| compound | case | method | remark | calculated mean energy of the third-lowest majority-spin impurity band in the gap (above the valence band edge) [eV] | calculated bottom of the third-lowest majority-spin impurity band in the gap (above the valence band edge) [eV] | calculated top of the third-lowest majority-spin impurity band in the gap (above the valence band edge) [eV] | filling of the third-lowest majority-spin impurity band in the gap [%] | share on Bi of the third-lowest majority-spin impurity band in the gap [%] | share on Bi's neighbors of the third-lowest majority-spin impurity band in the gap [%] |
|---|---|---|---|---|---|---|---|---|---|
| 4H-SiC (P63mc) with Bi on 6.25% of the C sites (3.0×10²¹ cm⁻³) | periodic array of neutral dopants, site beside 4 Si (hexagonal), at the undoped r2SCAN lattice, site symmetry 3m, no spin-orbit coupling | LAK on r2SCAN geometries | not checked against measurements; another form is close in energy, and other methods may prefer it; the valence band edge is ill-defined | 1.81 | 1.57 | 2.32 | 80 | 33 | 23 |